Task: estimate the rev-vdW-DF2 on r²SCAN+rVV10 geometries result for one CO molecule in amorphous SiBCN with 8% H (modelled as Si28B24N54C8H10) (at one cell's bottleneck, in a ring of 4 Si, 4 B, 2 C and 6 N atoms, centred 1.84 Å from the nearest atom of the undisturbed glass, closest contact O to H 1.88 Å) (remark: not checked against measurements; the glass is a bond-switching model; for the intact gas, which may also react with the glass).
Answer: activation energy for permeation, from the gas phase to the top of the easiest path through the glass 0.98 eV and migration barrier from the lowest-energy site to the highest saddle point on the most favorable path through the glass 1.38 eV

Q: What does transition-state theory on r²SCAN+rVV10 give for the reaction [C11H19O2]* + MoO2Cl2 → Cl* + [C11H19O2]MoO2Cl at a full inhibitor layer of 2,2,6,6-tetramethyl-3,5-heptanedione (enol) (bound by Hthd + NH2* → C11H19O2* + NH3; 1.7 per nm²), less one molecule per cell, on amorphous Si3N4 with surface densities of 4.3 NH2 and 4.3 NH per nm² (1.16 nm² slab cell, gas phase at 10 Pa) (remark: not checked against measurements; its edge-sharing tetrahedra may be unusually reactive; one patch of a glass that a learned potential made; the reference layer relaxed to a lower form; the slab has a lower form; with estimated vibrations)?
A: The log10 of the prefactor of the reaction from the adsorbed state in s⁻¹ at 400 °C is 13.2 and the log k (base 10, k in s⁻¹) for the surface reaction from the adsorbed state at 400 °C is -8.6.

Task: estimate the LAK on r²SCAN geometries result for an O atom (bonded to 1 In and 2 Ga; 3.51 Å from the defect) at interstitial H (charge -1; as a hydroxyl; nearest metals Ga at 2.4 Å, Zn at 2.5 Å, In at 2.5 Å, Zn at 3.0 Å and In at 3.0 Å) in amorphous InGaZnO4 of low density (4.75 g/cm³) (remark: such values missed their lab check; a learned potential made the glass; it may ionize in a larger cell; metals trap two of the electrons, and in HSE06 such forms are almost never as stable as charge +1).
Answer: ¹⁷O quadrupolar coupling constant C_Q 4.21 MHz

Task: estimate the r²SCAN+rVV10 result for SiHMe3 adsorbed on Si(100)-(2×1), with one F on each dimer atom (coverage 0.85 per nm², intact) (remark: at best metastable, as a reacted form is lower in r2SCAN+rVV10).
Answer: net atoms-in-molecules (Bader) charge on the adsorbate 0.06 e and shift in the local vacuum level above the surface upon adsorption -0.46 eV

Q: What does HSE06 on r²SCAN geometries give for an In atom (with a share of the trapped electrons; neighbours O at 2.14, 2.28 and 2.50 Å; nearest metal Zn at 2.94 Å; 2.51 Å from the defect) at an O vacancy holding one H (charge -1; as H on metal; the missing O was bonded to 1 In, 1 Ga and 1 Zn; nearest metals Ga at 1.8 Å, Zn at 2.0 Å, In at 2.5 Å, Zn at 3.0 Å and Zn at 3.3 Å) in a-InGaZnO (In:Ga:Zn = 2:1:2) (remark: such values missed their lab check, which had only other elements; a learned potential made the glass; it may ionize in a larger cell; metals trap two of the electrons, and in HSE06 such forms are almost never as stable as charge +1; includes a lasting rearrangement of the glass)?
A: The C_Q (e²qQ/h) of ¹¹⁵In is -302 MHz and the EFG asymmetry parameter η is 0.85.

Q: What does ωB97M-V/SMD//B3LYP-D4 give for the silicon nitride wet-etch step in which water, aided by NH3, cleaves the Si-N bond of the model cluster Si(NH2)3-NH2 in aqueous solution (plus 3 explicit H2O, etchant conc. 1 M, proceeding associatively) (remark: this method missed its lab check)?
A: The electronic energy of the third transition state (Si–N bond breaking) with respect to the separated reactants is -64.0 kJ mol⁻¹ and the electronic energy of the post-reactive complex measured from the reactants at infinite separation is -114.7 kJ mol⁻¹.

Q: What does r2SCAN give for germanium substituting for aluminum (Ge_Al) in alpha-aluminum oxide (space group R-3c) (in the q = -1 charge state)?
A: The on-site IFC of Ge (softest axis) is 10.0 eV/Å², the on-site IFC of Ge (intermediate axis) is 14.8 eV/Å² and the largest eigenvalue of the on-site force-constant matrix of Ge is 14.8 eV/Å².

Q: What does RPBE on rescaled rev-vdW-DF2 geometries give for a single Mg_Ir defect on a site 4.6 Å under the stepped (211) surface of Ir (remark: the same calculation in rev-vdW-DF2 missed its lab check on pure metals)?
A: The Mg_Ir defect formation energy with chemical potentials from solid Mg and solid Ir is -0.49 eV.

Q: What does RPBE//rev-vdW-DF2 give for CH3CH2CH2CH3* dissociation to CH3CH2CH2CH2* + H* at the (110) surface of tungsten (remark: not checked against measurements)?
A: The Δ_rE for separately adsorbed species is -0.50 eV.

Task: estimate the r²SCAN with HSE06 band edges result for strontium substituting for silicon (Sr_Si) in 4H-silicon carbide (substitutional site 2a, coordination number 4 with C ligands, mean bond length at the site 1.88 Å).
Answer: maximum stable charge state 2 e and minimum stable charge q_min -2 e

Q: What does LAK + Landauer transport give for the Σ3 (112)[1-10] symmetric tilt grain boundary (coherent twin) in bcc Mo (remark: the same calculation in r2SCAN missed its lab check)?
A: The RA is 0.667 fΩ m², the average electron reflection coefficient is 43.4 % and the area-normalised Landauer conductance, G/A is 0.6505 ×10¹⁵ S/m².

Task: estimate the HSE06//r²SCAN+rVV10 result for the reaction HCl(g) → HCl(surface, split or whole) on rearranged bare (010)-oriented beta-Ga2O3 surface that has adsorbed 2.9 × 10¹⁴ HCl molecules/cm² (1.37 nm² supercell) (remark: not checked against measurements).
Answer: mean energy of reaction for building up this coverage from zero -2.26 eV and mean reaction energy between 0.7 nm⁻² and this coverage -2.33 eV

Q: What does scalar-relativistic Hartree-Fock give for an isolated Ar⁰–Ar⁰ atom pair (lowest-energy electronic solution found, head-on encounter, energy as E_CM) (remark: the same calculation in r2SCAN missed its lab check on noble gases' repulsion below 80 eV)?
A: The r_min(E = 1000 eV) is 0.4565 angstrom and the r_min(E = 3000 eV) is 0.294 angstrom.

Q: What does DD-RSH-CAM give for interstitial Si in alpha-GeTe (space group R3m) (remark: this charge state isn't settled)?
A: The r_min(Si–Te), charge state q = +1 is 2.49 angstrom, the r_min(Si–Te), charge state q = -1 is 2.45 angstrom and the r_min(Si–Te), charge state q = -2 is 2.44 angstrom.

Q: What does r²SCAN+rVV10 give for methoxo(methyl)bis(methylcyclopentadienyl)hafnium adsorbed on a full inhibitor layer of aniline (bound by aniline → C6H6N* + ½ H2; 1.9 per nm²), less one molecule per cell, on Ru (0001), bare (surface cell area 1.57 nm²)?
A: The shortest C–Ru distance between the molecule and the surface (C in the molecule, Ru in the surface) is 2.16 angstrom, the Δz of the precursor's Hf from the undisturbed layer's top heavy atom, positive above it is 2.2 angstrom and the total Bader charge of the adsorbed molecule is -0.25 e.

Q: What does optB88-vdW//rev-vdW-DF2 give for the reaction Si2H6* + Cl* → SiH3SiH2* + HCl* on Ru/Si-terminated CsCl-type RuSi(110) (remark: the same calculation in rev-vdW-DF2 missed its lab check; an adsorbate has partly split; the top lies below the separated reactants or products)?
A: The activation energy relative to the separately adsorbed reactants is 0.75 eV.

Task: estimate the r²SCAN with half a core hole result for an O atom (neighbours Ga at 1.83 Å (which has 5 O), In at 2.05 Å (5 O), In at 2.12 Å (5 O)) in In-Ga-O in the amorphous phase (In:Ga at. ratio 1:1) (undefected host, quenched structure no. 4, broadening width 1 eV, energies corrected to reproduce the experimental peak in ZnO) (remark: such values missed their lab check; a learned potential made the glass).
Answer: E_onset (O K-edge, σ = 0.25 Mb) 531.94 eV, centroid energy of the O K-edge absorption spectrum between 528 and 548 eV 538.87 eV and O K-edge XAS peak position (only peak) 538.0 eV

Q: What does harmonic transition-state theory on r²SCAN+rVV10//rev-vdW-DF2 give for the reaction Al(N(CH3)2)Cl* → Al(N(CH3)2)* + Cl* on Al-terminated γ-TiAl(110) (remark: the same calculation in rev-vdW-DF2 missed its lab check on barriers; the slab's lower magnetic state isn't used)?
A: The log10 k_f(200 °C) in s⁻¹ is 2.7, the log10 k_f(300 °C) in s⁻¹ is 4.4, the log10 k_f(400 °C) in s⁻¹ is 5.7 and the log10 of the reverse rate coefficient in s⁻¹ per surface site at 300 °C, for unit coverages of the reacting species is 12.4.

Q: What does r²SCAN+rVV10 give for RuCp2 adsorbed on hydroxylated monoclinic HfO2(001), with 7.6 bridging OH per nm² (coverage 0.95 per nm², intact)?
A: The net atoms-in-molecules (Bader) charge on the adsorbate is 0.03 e and the shift in the local vacuum level above the surface upon adsorption is -0.46 eV.

Task: estimate the BEEF-vdW on rescaled rev-vdW-DF2 geometries result for diffusion of subsurface N toward the Pt(111) surface (adsorbate density 4.2 N nm⁻² (2/cell), subsurface-to-surface path of the weakest-bound atom between its lowest-energy sites, initial depth up to 2.15 Å, remaining adsorbates on the surface) (remark: not checked against measurements).
Answer: overall classical barrier height (ZPE excluded) 0.23 eV

Task: estimate the ωB97M-V/SMD//B3LYP-D4 with no outer waters result for the aqueous conversion of [WO(C2H2O3)(OH)2(H2O)] (distorted octahedral, singlet, ligand bound by 1 alcohol O and 1 carboxyl O) to [WO2(C2H3O3)(OH)] (trigonal bipyramidal, singlet, ligand bound by 1 alcohol O and 1 carboxyl O, protonated at carboxyl O) (balanced by liquid water; ligand, in any protonation state: glycolate) (remark: not checked against measurements).
Answer: standard-state Gibbs free energy change (25 °C) 16.1 kJ mol⁻¹

Task: estimate the r²SCAN with semicore states result for an In atom (bonded to 6 O at 2.13 to 2.34 Å) in In-Zn-O in the amorphous phase (In:Zn at. ratio 1:2) (defect-free quenched configuration #1) (remark: such values missed their lab check, which had only other elements; a learned potential made the glass).
Answer: C_Q (e²qQ/h) of ¹¹⁵In -84 MHz

Q: What does HSE06 on r²SCAN geometries give for an O atom (bonded to 3 Ga at 1.87 to 2.00 Å) in a-InGaZnO (In:Ga:Zn = 1:2:1) (defect-free quenched configuration #3) (remark: such values missed their lab check; a learned potential made the glass)?
A: The ¹⁷O quadrupolar coupling constant C_Q is 5.98 MHz.

Q: What does LAK give for RhMgLa (space group Pnma) (after r2SCAN structural relaxation, unit cell with b < a < c)?
A: The Sharvin conductance per unit area through the (111) plane is 0.328 ×10¹⁵ S/m².

Task: estimate the ωB97M-V/SMD//B3LYP-D4 result for the breaking of the In-O bond by HF(aq) in indium silicate modeled as the cluster In(OH)2(H2O)-OSi(OH)3 (explicit solvation by 3 further H2O, 1 mol dm⁻³ etchant, mechanism in which the metal first coordinates the new ligand) (remark: this method missed its lab check; includes the metal's uptake of water; the metal may hold too few waters; forms with a further bridge, which can be much lower, were left out).
Answer: G(product complex) − G(separated reactants) at 25 °C -35.0 kJ mol⁻¹

Q: What does binary-encounter-Bethe (BEB) theory on Hartree-Fock orbitals with an ωB97M-V threshold give for gaseous HfCl3(OSiMe3) (name: trichloro(trimethylsiloxo)hafnium) (remark: not checked against measurements; Hartree-Fock's electronic state may differ from DFT's)?
A: The Maxwellian electron-impact ionization rate coefficient at T_e = 2 eV is 3.3e-16 m³/s, the Maxwellian electron-impact ionization rate coefficient at T_e = 3 eV is 3.5e-15 m³/s, the Maxwellian electron-impact ionization rate coefficient at T_e = 5 eV is 2.7e-14 m³/s and the Maxwellian electron-impact ionization rate coefficient at T_e = 10 eV is 1.6e-13 m³/s.

Task: estimate the HSE06-D3//r²SCAN+rVV10 result for ClF3 adsorbed on hydroxylated α-quartz SiO2(0001) with 9.7 geminal OH groups per nm² (molecular adsorption, coverage 0.70 nm⁻²) (remark: the same calculation in r2SCAN+rVV10 missed its lab check).
Answer: adsorption energy (negative if bound) -0.36 eV

Q: What does HSE06 on r²SCAN geometries (VASP) give for Ge_As at the (111) CTB in boron arsenide (space group F-43m) (rotation twin, charge state -1, relative to the same bulk site on the lower-energy side of the polar boundary) (remark: not checked against measurements; uncertain by about 0.005 eV from the potential step across the fault)?
A: The site energy at 1.1 Å from the fault center toward the cation face (hexagonal stacking) is -0.020 eV and the segregation energy E_seg (negative if favorable) in locally cubic stacking, 1.7 Å from the fault center on the anion-face side is 0.022 eV.

Q: What does ωB97M-V//ωB97X-D3(BJ) give for the gas-phase dissociative electron attachment e⁻ + hfac → CF3C(O)CHCO + CF3⁻ (parent molecule: the neutral radical of the hexafluoroacetylacetonato ligand) (remark: not checked against measurements)?
A: The 0 K thermochemical threshold energy is -0.84 eV.

Task: estimate the rev-vdW-DF2//r²SCAN+rVV10 result for the reaction Sr* + F* + Si(CH3)3(OCH3)(g) → Sr(OCH3)* + SiF(CH3)3(g) at a top Sr atom (originally bonded to 7 F) on SrF2(111) slab (1.29 nm² supercell) (remark: not checked against measurements).
Answer: reaction energy of ligand uptake 0.34 eV

Task: estimate the transition-state theory with Eckart tunneling on ωB97M-V//ωB97X-D3(BJ) result for the gas-phase silylation Ta((CH3)3CN)(N(CH3)2)3 + Si2H6 → Ta((CH3)3CN)(N(CH3)2)2(SiH3) + SiH3N(CH3)2 (remark: not checked against measurements).
Answer: log10(k_∞/cm³ molecule⁻¹ s⁻¹) at 100 °C -24.4, log10(k_∞/cm³ molecule⁻¹ s⁻¹) at 200 °C -22.6, log10(k_∞/cm³ molecule⁻¹ s⁻¹) at 300 °C -21.5 and log10(k_∞/cm³ molecule⁻¹ s⁻¹) at 400 °C -20.6

Q: What does ωB97X-D3(BJ) give for the reaction WOCl4(g) + SiH2Cl2(g) → WO(SiHCl2)Cl3(g) + HCl(g)?
A: The length of the reacting W–Cl bond in the first reactant is 2.28 angstrom, the W–Cl Mayer bond order in the first reactant (reacting bond) is 1.10, the Hirshfeld atomic charge on tungsten in reactant 1 is 0.69 e, the H–Si interatomic distance for the bond undergoing reaction in the second reactant is 1.47 angstrom and the Mayer bond order of the reacting H-Si bond in the second reactant is 0.94.